{"compound": "Ca3 O16 Sc8 Y1", "space_group": "Pm", "method": "r²SCAN", "mass density [g cm⁻³]": 4.18, "ΔE vs. competing phases [meV/atom]": 15, "cohesive energy of the solid [eV atom⁻¹]": 6.81, "DOS at E_F [per eV per atom]": 0.10}
{"compound": "LuScO3", "space_group": "P63cm", "method": "r²SCAN", "mass density [g cm⁻³]": 6.86, "ΔE vs. competing phases [meV/atom]": 40, "cohesive energy of the solid [eV atom⁻¹]": 7.16}
{"compound": "N4 Sc4 Zr1", "space_group": "R-3m", "method": "r²SCAN", "mass density [g cm⁻³]": 4.62, "cohesive energy of the solid [eV atom⁻¹]": 6.45, "DOS at E_F [per eV per atom]": 0.379}
{"compound": "Zr6GeSb", "space_group": "P-4", "method": "r²SCAN", "mass density [g cm⁻³]": 6.94, "ΔE vs. competing phases [meV/atom]": 23, "cohesive energy of the solid [eV atom⁻¹]": 5.65, "DOS at E_F [per eV per atom]": 0.83}
{"compound": "Mg2 O3 V1", "space_group": "I4/mmm", "method": "r²SCAN", "mass density [g cm⁻³]": 4.28, "ΔE vs. competing phases [meV/atom]": 29, "cohesive energy of the solid [eV atom⁻¹]": 5.48}
{"compound": "Al2 Mn1 Si1", "space_group": "P4/nmm", "method": "r²SCAN", "mass density [g cm⁻³]": 4.30, "ΔE vs. competing phases [meV/atom]": 108, "cohesive energy of the solid [eV atom⁻¹]": 3.91, "DOS at E_F [per eV per atom]": 0.36}
{"compound": "Se3 Sn1 Zr1", "space_group": "P21/m", "method": "rev-vdW-DF2", "mass density [g cm⁻³]": 5.40}
{"compound": "Fe3 Mg2 Ni9 P7", "space_group": "P-6", "method": "r²SCAN", "mass density [g cm⁻³]": 6.48, "ΔE vs. competing phases [meV/atom]": 6, "cohesive energy of the solid [eV atom⁻¹]": 4.48, "DOS at E_F [per eV per atom]": 0.38}
{"compound": "Ag1 Ga1 O5 Y2", "space_group": "P-6m2", "method": "r²SCAN", "mass density [g cm⁻³]": 5.65, "cohesive energy of the solid [eV atom⁻¹]": 5.88}
{"compound": "Cd14 Se16 Ti1", "space_group": "Pma2", "method": "r²SCAN+rVV10", "mass density [g cm⁻³]": 5.46, "ΔE vs. competing phases [meV/atom]": 39, "cohesive energy of the solid [eV atom⁻¹]": 2.90}
{"compound": "BiIrS", "space_group": "P213", "method": "r²SCAN+rVV10", "mass density [g cm⁻³]": 12.30, "ΔE vs. competing phases [meV/atom]": -44, "cohesive energy of the solid [eV atom⁻¹]": 4.77, "lab value": "density = 12.41 g/cm³ (pyrite type, 298 K, ordered, X-ray density)"}
{"compound": "As1 B1 Si2", "space_group": "I-42d", "method": "r²SCAN", "mass density [g cm⁻³]": 3.63, "ΔE vs. competing phases [meV/atom]": 20, "cohesive energy of the solid [eV atom⁻¹]": 4.69}
{"compound": "Na1 Ni2 O4", "space_group": "R-3m", "method": "r²SCAN+U", "mass density [g cm⁻³]": 4.43}
{"compound": "C4 Sc4 Ta1", "space_group": "C2/m", "method": "GGA-PBEsol", "mass density [g cm⁻³]": 5.65, "ΔE vs. competing phases [meV/atom]": 38, "DOS at E_F [per eV per atom]": 0.34}
{"compound": "PbO2", "space_group": "P-3m1", "method": "r²SCAN", "mass density [g cm⁻³]": 8.73, "ΔE vs. competing phases [meV/atom]": 148, "cohesive energy of the solid [eV atom⁻¹]": 3.65, "lab value": "PbO2 (P42/mnm): cohesive energy = 970.7 kJ/mol (298 K); PbO2 (plattnerite, P42/mnm): density = 9.375 g/cm³ (given as specific gravity)"}
{"compound": "Cl3 Mg2 S2", "space_group": "P-1", "method": "r²SCAN", "mass density [g cm⁻³]": 2.03, "ΔE vs. competing phases [meV/atom]": 78, "cohesive energy of the solid [eV atom⁻¹]": 3.44}
{"compound": "N5 Ti2 V4", "space_group": "Cmmm", "method": "r²SCAN", "mass density [g cm⁻³]": 5.74, "ΔE vs. competing phases [meV/atom]": 53, "cohesive energy of the solid [eV atom⁻¹]": 6.17, "DOS at E_F [per eV per atom]": 0.37}
{"compound": "N-wollastonite (YSiO2N)", "space_group": "C2/c", "method": "r²SCAN", "mass density [g cm⁻³]": 4.18, "ΔE vs. competing phases [meV/atom]": 0, "cohesive energy of the solid [eV atom⁻¹]": 6.73}
{"compound": "gold diantimonide", "space_group": "Pa-3", "method": "r²SCAN", "mass density [g cm⁻³]": 9.58, "ΔE vs. competing phases [meV/atom]": -48, "cohesive energy of the solid [eV atom⁻¹]": 2.90, "DOS at E_F [per eV per atom]": 0.42, "lab value": "density = 9.91 g/cm³ (aurostibite, from X-ray cell)"}
{"compound": "C3 Li2 Mg1", "space_group": "P-4n2", "method": "r²SCAN+rVV10", "mass density [g cm⁻³]": 1.91, "ΔE vs. competing phases [meV/atom]": 48, "cohesive energy of the solid [eV atom⁻¹]": 4.71}
{"compound": "Si2 Ta1 Zr2", "space_group": "P4/mbm", "method": "r²SCAN", "mass density [g cm⁻³]": 7.91, "ΔE vs. competing phases [meV/atom]": -12, "cohesive energy of the solid [eV atom⁻¹]": 6.62, "DOS at E_F [per eV per atom]": 0.35}
{"compound": "chalcopyrite lithium aluminum telluride", "method": "r²SCAN+rVV10", "mass density [g cm⁻³]": 4.05, "ΔE vs. competing phases [meV/atom]": -56, "cohesive energy of the solid [eV atom⁻¹]": 3.42}
{"compound": "Hf5InB8Bi", "space_group": "P3m1", "method": "r²SCAN", "mass density [g cm⁻³]": 11.13, "cohesive energy of the solid [eV atom⁻¹]": 6.59, "DOS at E_F [per eV per atom]": 0.112}
{"compound": "Cs2 Pd9 Pt4 Rh2 Te30", "space_group": "P-31m", "method": "r²SCAN+rVV10", "mass density [g cm⁻³]": 8.04, "ΔE vs. competing phases [meV/atom]": 26, "cohesive energy of the solid [eV atom⁻¹]": 3.69, "DOS at E_F [per eV per atom]": 0.37}